{"formula": "HfTi2C3", "sg": "P-3m1", "xc": "DFT (r2SCAN)", "electronic density of states near the Fermi level (within about 0.4 eV) [states/eV per atom]": 0.137}
{"formula": "NbWSe4", "sg": "P-6m2", "case": "Cl substituting for Se (next to 3 W), 2.78% Cl", "xc": "PBE+D3(BJ)", "electronic density of states near the Fermi level (within about 0.4 eV) [states/eV per atom]": 0.355}
{"formula": "Si2CGe", "sg": "P3m1, trigonal", "case": "antimony incorporated on the germanium sublattice (SbGe), on 1 of 9 sublattice sites", "xc": "DFT (PBEsol)", "electronic density of states near the Fermi level (within about 0.4 eV) [states/eV per atom]": 0.265}
{"formula": "NbO", "sg": "Pm-3m, cubic", "xc": "LAK", "electronic density of states near the Fermi level (within about 0.4 eV) [states/eV per atom]": 0.352}
{"formula": "Nb4InC3", "sg": "P63/mmc, hexagonal", "xc": "DFT (PBE)", "electronic density of states near the Fermi level (within about 0.4 eV) [states/eV per atom]": 0.274}
{"formula": "NbWMo2S8", "sg": "P-6m2, hexagonal", "case": "indium incorporated on the molybdenum sublattice (InMo), on 1 of 8 sublattice sites", "xc": "optB88-vdW", "electronic density of states near the Fermi level (within about 0.4 eV) [states/eV per atom]": 0.332}
{"formula": "Mo2GaC MAX phase", "sg": "P63/mmc", "case": "W substituting for Mo, 25% W", "xc": "DFT (r2SCAN)", "electronic density of states near the Fermi level (within about 0.4 eV) [states/eV per atom]": 0.542}
{"formula": "FeNi6", "sg": "R-3m, rhombohedral", "case": "manganese incorporated on the nickel sublattice (MnNi) (site 1 of 3), with 16.7% manganese", "xc": "DFT (PBE)", "remark": "doubtful", "electronic density of states near the Fermi level (within about 0.4 eV) [states/eV per atom]": 1.482, "spin polarization ratio near the Fermi energy [%]": -34.20, "net μ_spin per cell [μB]": 2.276, "highest spin moment of any atom [μB]": 1.819}
{"formula": "Hf4Zr2CN5", "sg": "Cm, monoclinic", "xc": "vdW-DF-C09", "electronic density of states near the Fermi level (within about 0.4 eV) [states/eV per atom]": 0.283}
{"formula": "ordered Ta0.5Nb0.5Te2Se2", "sg": "P2, monoclinic", "xc": "DFT (PBEsol)", "electronic density of states near the Fermi level (within about 0.4 eV) [states/eV per atom]": 0.313, "ΔH_mix relative to TaNbTe8 (P422) and TaNbSe8 (P422) [meV/atom]": -3.570}
{"formula": "Li2ZnGe", "sg": "F-43m, cubic", "case": "indium incorporated on the zinc sublattice (InZn), on 1 of 8 sublattice sites", "xc": "DFT (PBE)", "remark": "doubtful", "electronic density of states near the Fermi level (within about 0.4 eV) [states/eV per atom]": 0.158}
{"formula": "CsCl-type MnHg", "sg": "Pm-3m", "xc": "DFT (PBE)", "electronic density of states near the Fermi level (within about 0.4 eV) [states/eV per atom]": 0.607, "highest spin moment of any atom [μB]": 3.871, "experiment": "ordered moment = 3.7 μB (powder, for Mn, neutron diffraction)"}
{"formula": "Ga4P3N", "sg": "P-43m", "xc": "DFT (PBE)", "remark": "doubtful", "electronic density of states near the Fermi level (within about 0.4 eV) [states/eV per atom]": 0.037}
{"formula": "NbMoS4", "sg": "Cm", "case": "Te substituting for S (site 3 of 4), 1 in 24", "xc": "GFN1-xTB (tight binding)", "remark": "doubtful: it relaxed to a cell whose proportions differ from the given one's by over 8%", "electronic density of states near the Fermi level (within about 0.4 eV) [states/eV per atom]": 0.628}
{"formula": "In3NAs2", "sg": "P3m1", "xc": "DFT (LDA)", "electronic density of states near the Fermi level (within about 0.4 eV) [states/eV per atom]": 0.133}
{"formula": "CuZr2", "sg": "C2/m, monoclinic", "xc": "DFT (PBE)", "electronic density of states near the Fermi level (within about 0.4 eV) [states/eV per atom]": 1.005}
{"formula": "HfZr3Nb2N6", "sg": "P-6m2", "case": "neutral Zr vacancy (site 1 of 2), 48-atom cell", "xc": "DFT (r2SCAN)", "electronic density of states near the Fermi level (within about 0.4 eV) [states/eV per atom]": 0.278}
{"formula": "Ru2PtAg", "sg": "P3m1, trigonal", "xc": "DFT (r2SCAN)", "electronic density of states near the Fermi level (within about 0.4 eV) [states/eV per atom]": 0.666}
{"formula": "Hf2MoSiC4", "sg": "P3m1, trigonal", "case": "tantalum incorporated on the hafnium sublattice (TaHf) (site 1 of 2), on 1 of 8 sublattice sites", "xc": "DFT (PBE)", "electronic density of states near the Fermi level (within about 0.4 eV) [states/eV per atom]": 0.533}
{"formula": "TiTaMo4", "sg": "Amm2", "case": "Nb substituting for Ti, 1 in 6", "xc": "DFT (r2SCAN)", "electronic density of states near the Fermi level (within about 0.4 eV) [states/eV per atom]": 0.653}
{"formula": "Ti2GeSi3", "sg": "C2", "case": "Ga substituting for Ge, 1 in 6", "xc": "DFT (PBEsol)", "electronic density of states near the Fermi level (within about 0.4 eV) [states/eV per atom]": 0.379}
{"formula": "ordered Hf0.25Ti0.75N", "sg": "C2/m, monoclinic", "case": "oxygen incorporated on the nitrogen sublattice (ON) (next to 2 Hf and 4 Ti), with 6.25% oxygen", "xc": "DFT (LDA)", "electronic density of states near the Fermi level (within about 0.4 eV) [states/eV per atom]": 0.396}
{"formula": "RbAsO3", "sg": "Pm-3m", "xc": "DFT (PBEsol)", "electronic density of states near the Fermi level (within about 0.4 eV) [states/eV per atom]": 0.308, "Voigt–Reuss–Hill shear modulus [GPa]": 115.3, "E_Hill [GPa]": 261.7, "stiffness matrix element C11 [GPa]": 245.8, "stiffness matrix element C12 [GPa]": 55.95, "stiffness matrix element C44 [GPa]": 131.4}
{"formula": "Au5CuSn6", "sg": "R-3, rhombohedral", "case": "neutral vacancy on the tin sublattice (VSn), 24 atoms/cell", "xc": "DFT (r2SCAN)", "electronic density of states near the Fermi level (within about 0.4 eV) [states/eV per atom]": 0.351}
{"formula": "Fe7Co", "sg": "Im-3m, cubic", "case": "manganese incorporated on the cobalt sublattice (MnCo), on 1 of 4 sublattice sites", "xc": "TPSS", "electronic density of states near the Fermi level (within about 0.4 eV) [states/eV per atom]": 0.804, "spin polarization ratio near the Fermi energy [%]": 24.86, "net μ_spin per cell [μB]": 68.61, "highest spin moment of any atom [μB]": 2.343}
{"formula": "CsTaTe3", "sg": "P63/mmc", "case": "Tl substituting for Cs, 1 in 6", "xc": "DFT (r2SCAN)", "remark": "doubtful: the cells may differ in a second way, such as a distortion that only some of them made, so their differences needn't come from the stated change", "electronic density of states near the Fermi level (within about 0.4 eV) [states/eV per atom]": 0.338}
{"formula": "Ta2Mo2CN3", "sg": "P3m1, trigonal", "case": "bismuth incorporated on the molybdenum sublattice (BiMo) (site 1 of 2), with 25% bismuth", "xc": "DFT (r2SCAN)", "electronic density of states near the Fermi level (within about 0.4 eV) [states/eV per atom]": 0.352}
{"formula": "Nb2Ti2C3N", "sg": "I4/mmm, tetragonal", "xc": "DFT (PBE)", "electronic density of states near the Fermi level (within about 0.4 eV) [states/eV per atom]": 0.329}
{"formula": "In2MnFeO6", "sg": "P-6m2", "xc": "PBEsol+U", "remark": "not the ground state", "electronic density of states near the Fermi level (within about 0.4 eV) [states/eV per atom]": 0.072, "spin polarization ratio near the Fermi energy [%]": -24.53, "highest spin moment of any atom [μB]": 4.275}
{"formula": "TaZr3Si4", "sg": "Pm, monoclinic", "xc": "DFT (LDA)", "electronic density of states near the Fermi level (within about 0.4 eV) [states/eV per atom]": 0.367}
{"formula": "delta′-NbN", "case": "neutral hydrogen at an interstitial site (H_i), 36 atoms/cell", "xc": "DFT (PBE)", "electronic density of states near the Fermi level (within about 0.4 eV) [states/eV per atom]": 0.182}
{"formula": "TaNbN", "sg": "P31m", "case": "O substituting for N (site 2 of 2), 1 in 9", "xc": "DFT (r2SCAN)", "electronic density of states near the Fermi level (within about 0.4 eV) [states/eV per atom]": 0.402}